DFT results

BaO₆PbV₂ in P6̄m2 by PBE → mean atomic volume 13.6 A^3/atom